formula; space group; functional; remark; energy of formation [eV per atom]
HfSi2C3; P3m1; r2SCAN; doubtful: it includes the strain energy of another functional's geometry; 0.42